{"compound": "TaW4Ru", "space_group": "P4mm, no. 99", "system": "start: r²SCAN", "method": "G₀W₀@r2SCAN", "τe at 2 eV (G₀W₀) [fs]": 9.9, "electron λ_inel (2 eV, G₀W₀) [nm]": 4.4, "G0W0 quasiparticle lifetime of holes 2 eV below the Fermi level [fs]": 13.5, "hot-hole inelastic mean free path λh at 2 eV from one-shot GW [nm]": 5.9, "electron λ_inel (5 eV, G₀W₀) [nm]": 1.2}
{"compound": "In2Ga2Te3", "space_group": "R-3m, no. 166", "system": "start: r²SCAN", "method": "G₀W₀@r2SCAN", "τe at 2 eV (G₀W₀) [fs]": 10.0, "electron λ_inel (2 eV, G₀W₀) [nm]": 6.9, "G0W0 quasiparticle lifetime of holes 2 eV below the Fermi level [fs]": 8.2, "hot-hole inelastic mean free path λh at 2 eV from one-shot GW [nm]": 5.3, "electron λ_inel (5 eV, G₀W₀) [nm]": 2.0}